formula; case; method; remark; core-level Co 2p3/2 binding energy (from the Fermi level, calibrated to one measured line) [eV]
clean Co(0001); "surface Co atom (bonded to 9 Co, and to F of the adsorbate; level with the adsorbate-free surface's top heavy atom; one of 6 alike) beside the adsorbed product of the step WF5* → WF4* + F* (earlier: WF6 dissociates at its bond to F), coverage 1.19 per nm²"; r²SCAN ΔSCF on r²SCAN+rVV10 geometries; "its lab check passed, but had no case like this; its calibration, in a metal, may not carry over; the product may have lower forms; about the mean of a spin-split line"; 778.32